Simulation summary

ligand-exchange pathway from GeH₃Cl + SiH₄ to GeH₄ + SiH₃Cl in the gas phase by PW6B95-D3(BJ)//ωB97X-D3(BJ) (remark: not checked against measurements) => enthalpic barrier at 298 K from infinitely separated reactants along the singlet reaction path 173.2 kJ/mol
the gas-phase oxygen transfer Ru(cymene) + N2O → RuO(cymene) + N2, cymene: p-cymene by PW6B95-D3(BJ)//ωB97X-D3(BJ) (ωB97X-V for some structures) (remark: the same calculation in ωB97M-V missed its lab check on activation energies; a lower saddle may exist; a far lower saddle may exist) => enthalpic barrier at 298 K from infinitely separated reactants along the singlet reaction path -24.0 kJ/mol
gas-phase reaction Ru(dmpd)2 + Si(NH2)4 → Ru(dmpd)(NH2) + Si(NH2)3(CH(C(CH2)(CH3))2), second reactant: a molecular model of an amino group; surface modeled: silicon nitride; dmpd: 2,4-dimethylpentadienyl by ωB97M-V//ωB97X-D3(BJ) (remark: not checked against measurements; the saddle lies below the separated products; another of the model's groups binds in the highest saddle, which may lie too low; a lower saddle may exist) => enthalpic barrier at 298 K from infinitely separated reactants along the singlet reaction path 174.3 kJ/mol
gas-phase protolysis Ni(CH2CHCH2)Cp + CH3CH2OH → Ni(CH2CHCH2)(CH3CH2O) + CpH by ωB97M-V//ωB97X-D3(BJ) (remark: this method missed its lab check on activation energies; the saddle lies below the separated products) => enthalpic barrier at 298 K from infinitely separated reactants along the singlet reaction path 82.2 kJ/mol